DFT results

[HSE] an adatom of In on free-standing monolayer 2H-WSe2: favored charge state with the Fermi energy at the gap centre = 1 e, most positive stable charge state = 1 e, most negative stable charge state = 0.00 e
[rev-vdW-DF2] O-transfer step from adsorbed CNC(CH3)NCHO to the Ir(111) surface, CNC(CH3)NCHO* → CHNC(CH3)NC* + O* (remark: this method missed its lab check): barrier height from the adsorbed reactant to the transition state = 1.03 eV
[RPBE//r2SCAN+rVV10] m-HfO2(-111) fluorinated to 18.3 F per nm², reaction Hf* + 4 F* + Sn(acac)2(g) → Hf vacancy + HfF3(acac)(g) + SnF(acac)(g) at a top Hf atom (originally bonded to already come out onto the surface, 6.3 Å from its site, and has 6 F), 1.31 nm² cell of a rebuilt version of the surface (remark: r2SCAN+rVV10 missed its lab check on which materials etch; the surface has many rebuilt forms, and lower ones may exist; the surface is metastable, as it has a lower form): energy of the overall reaction per atom removed = 0.52 eV
[one-shot HSE06 on r2SCAN+rVV10 orbitals and geometries] a free-standing (112) film of 4 cation layers cut from anatase (I41/amd) TiO2, bare (remark: not checked against measurements; one-shot gaps come out too wide in this compound; the k-mesh can miss a band edge): E_vac − E_CBM(bulk) averaged over both faces = 4.80 eV